1. In-Zn-O in the amorphous phase (In:Zn at. ratio 1:2), Zn atom (bonded to 4 O; 3.84 Å from the defect) at interstitial H (charge -1; as a hydroxyl; nearest metals Zn at 2.4 Å, Zn at 2.4 Å, Zn at 2.4 Å, Zn at 2.4 Å and In at 2.5 Å): r2SCAN (remark: not checked against measurements; a learned potential made the glass; it may ionize in a larger cell; metals trap two of the electrons, and in HSE06 such forms are almost never as stable as charge +1; without the cell's charged background, about 0.2 eV higher per unit of positive charge; with the core hole its sign may differ) initial-state Zn 1s binding-energy shift (relative to its element's mean in the defect-free film) 0.10 eV, initial-state Zn 1s binding-energy shift (relative to the same atom without the defect) 0.40 eV
2. In-Zn-O in the amorphous phase (In:Zn at. ratio 1:3), Zn atom (bonded to 4 O; 3.51 Å from the defect) at an O vacancy holding two H (charge 0; as two H on metals; the missing O was bonded to 3 In and 1 Zn; nearest metals In at 1.7 Å, Zn at 2.3 Å, In at 2.4 Å, In at 2.7 Å and In at 3.6 Å): r2SCAN (remark: not checked against measurements; a learned potential made the glass; with the core hole its sign may differ) initial-state Zn 1s binding-energy shift (relative to its element's mean in the defect-free film) -0.22 eV, initial-state Zn 1s binding-energy shift (relative to the same atom without the defect) -0.26 eV
3. In-Zn-O in the amorphous phase (In:Zn at. ratio 2:1), Zn atom (bonded to 5 O; 2.44 Å from the defect) at interstitial H (charge +1; as a hydroxyl; nearest metals Zn at 2.4 Å, Zn at 2.5 Å, Zn at 2.5 Å, In at 2.8 Å and Zn at 2.9 Å): r2SCAN (remark: not checked against measurements; a learned potential made the glass; without the cell's charged background, about 0.2 eV higher per unit of positive charge; with the core hole its sign may differ) initial-state Zn 1s binding-energy shift (relative to its element's mean in the defect-free film) -0.12 eV, initial-state Zn 1s binding-energy shift (relative to the same atom without the defect) 0.27 eV
4. amorphous Ga-Zn oxide (Ga:Zn = 1:5), Zn atom (bonded to 4 O; 2.57 Å from the defect) at an O vacancy (charge +2; the missing O was bonded to 1 Ga and 3 Zn; nearest metals Ga at 2.0 Å, Zn at 2.1 Å, Zn at 2.6 Å, Zn at 2.7 Å and Ga at 3.2 Å): r2SCAN (remark: not checked against measurements; a learned potential made the glass; without the cell's charged background, about 0.2 eV higher per unit of positive charge; with the core hole its sign may differ) initial-state Zn 1s binding-energy shift (relative to its element's mean in the defect-free film) 0.53 eV, initial-state Zn 1s binding-energy shift (relative to the same atom without the defect) 0.26 eV
5. amorphous InGaZnO4 (cooled at 3 K/ps), Zn atom (bonded to 4 O; 3.89 Å from the defect) at an O vacancy holding one H (charge +1; as H on metal; the missing O was bonded to 2 In and 2 Zn; nearest metals Zn at 1.9 Å, In at 2.0 Å, Zn at 2.3 Å, In at 2.4 Å and Ga at 3.4 Å): r2SCAN (remark: not checked against measurements; a learned potential made the glass; without the cell's charged background, about 0.2 eV higher per unit of positive charge; with the core hole its sign may differ) initial-state Zn 1s binding-energy shift (relative to its element's mean in the defect-free film) 0.44 eV, initial-state Zn 1s binding-energy shift (relative to the same atom without the defect) 0.18 eV
6. amorphous oxide with a metal composition of In:Ga:Zn = 2:1:3, Zn atom (bonded to 3 O; 3.78 Å from the defect) at an O vacancy (charge 0; the missing O was bonded to 1 Ga and 2 Zn; nearest metals Ga at 1.4 Å, Zn at 1.5 Å, Zn at 2.1 Å, Zn at 3.1 Å and In at 3.5 Å): r2SCAN (remark: not checked against measurements; a learned potential made the glass; with the core hole its sign may differ) initial-state Zn 1s binding-energy shift (relative to its element's mean in the defect-free film) 0.51 eV, initial-state Zn 1s binding-energy shift (relative to the same atom without the defect) 0.00 eV
7. amorphous In-Ga-Zn oxide (In:Ga:Zn = 5:1:6), Zn atom (bonded to 4 O; to 5 O without the defect; 3.69 Å from the defect) at an O vacancy holding one H (charge +1; as H on metal; the missing O was bonded to 4 Zn; nearest metals Zn at 1.9 Å, Zn at 1.9 Å, Zn at 1.9 Å, Zn at 2.2 Å and Ga at 3.4 Å): r2SCAN (remark: not checked against measurements; a learned potential made the glass; without the cell's charged background, about 0.2 eV higher per unit of positive charge; with the core hole its sign may differ) initial-state Zn 1s binding-energy shift (relative to its element's mean in the defect-free film) 0.40 eV, initial-state Zn 1s binding-energy shift (relative to the same atom without the defect) 0.37 eV